First-principles data

| formula | symmetry | functional | result |
|---|---|---|---|
| TaTl2RbBr8 | No. 10 | r2SCAN+rVV10 shifted to the HSE06 gap | index of refraction at 589 nm approximately perpendicular to the bc-plane 2.30; n (λ = 589 nm, E at 6° to c) 2.86; refractive index along the b axis at 589 nm 3.10 |
| IrMo2B2 | No. 127 | r2SCAN | calculated band gap 0.00 eV |